Simulation summary

HSE06+D3 run on hexagonal MnW7S16 in P-6m2 finished: density = 7.61 g/cm³, energy above competing phases = 122 meV/atom